Simulation summary

| Compound | System | Method | Highest vibrational wavenumber in the harmonic approximation [1/cm] |
|---|---|---|---|
| [Cr(C2H3N3)2(H2O)4]3+ in water | octahedral, quartet, ligand bound by 2 ring N, protonated at ring N ×2; ligand, in any protonation state: 1,2,4-triazole | B3LYP-D4/C-PCM with no outer waters | 3787 |
| aqueous [Pb(C6H4O2)(OH)]⁻ ion | distorted trigonal pyramidal, singlet, ligand bound by 2 phenolic O; ligand, in any protonation state: catecholate | B3LYP-D4/C-PCM with no outer waters | 3782 |